Calculated properties

[DFT-HSE06] PbYCuS3 [Pnma]: calculated minimum direct band gap = 2.49 eV
[DFT-r2SCAN] Ag3O [P-31m, no. 162]: magnetic moment = 0.00 μ_B/atom
[Boltzmann equation in r2SCAN+rVV10] Ca3SnSe4 [R-3m, no. 166], temperature: 300: lattice thermal conductivity (κxx + κyy + κzz)/3 at 300 K (r2SCAN, BTE) = 2.14 W/(m K), 300 K lattice thermal conductivity (LTC) in the lowest-κ direction from r2SCAN Boltzmann transport calculations = 1.92 W/(m K), ratio of κL in the most conductive direction to that in the least conductive at 300 K (Boltzmann transport, r²SCAN) = 1.17, mean relative spectral width of the phonon modes at 300 K from Boltzmann transport theory at the r²SCAN level = 3.10 %, Wigner coherence term as a fraction of the total lattice thermal conductivity at 300 K (r2SCAN, Boltzmann transport) = 13.49 %
[DFT-r2SCAN] Ga4SnSb2Te [I-42m]: ρ_calc = 5.43 g/cm^3, signed distance to the hull of all other phases (positive above) = 18 meV atom⁻¹, cohesive energy of the solid = 2.96 eV atom⁻¹
[strained cells' levels (r2SCAN, without spin-orbit coupling)] ZnInAsS [R3m, no. 160], temperature: 600, bands: hse06, carriers: holes, doping: 19: deformation potential constant for holes = 3.6 eV
[DFT-r2SCAN] Mo12NiSi3 [Pmmm, no. 47]: ρ_calc = 9.26 g/cm^3, signed distance to the hull of all other phases (positive above) = 18 meV atom⁻¹, cohesive energy of the solid = 5.63 eV atom⁻¹, DOS(EF) = 0.45 per eV per atom
[DFT-HSE06] orthorhombic BeSiN2: formation energy from the elements = -1.31 eV atom⁻¹
[DFT-r2SCAN] Fe4Al3 [I4/mmm, no. 139]: maximum local magnetic moment = 2.69 Bohr magnetons, Js = 0.00 T, unsigned degree of spin polarisation at EF = 0.00 %, min(E_non-FM) − EFM = -14 meV per magnetic atom
[r2SCAN+rVV10] GeSiTe3 [C2/m]: magnetic moment = 0.00 μ_B/atom
[Boltzmann equation in r2SCAN] BaSiP2 [C2/c, no. 15]: Wigner coherence term as a fraction of the total lattice thermal conductivity at 300 K (r2SCAN, Boltzmann transport) = 22.90 %, ratio of κL in the most conductive direction to that in the least conductive at 300 K (Boltzmann transport, r²SCAN) = 2.11, 300 K lattice thermal conductivity (LTC) in the lowest-κ direction from r2SCAN Boltzmann transport calculations = 0.58 W/(m K), mean relative spectral width of the phonon modes at 300 K from Boltzmann transport theory at the r²SCAN level = 4.08 %, lattice thermal conductivity (κxx + κyy + κzz)/3 at 300 K (r2SCAN, BTE) = 0.98 W/(m K)
[HSE06 with spin-orbit coupling where it matters, at 300 K] ZnAlAsS [Pmn21, no. 31]: electron density-of-states effective mass (HSE06) = 0.34 m_0
[DFT-r2SCAN] double perovskite Ba2CaIrO6: bulk modulus B0 = 122 GPa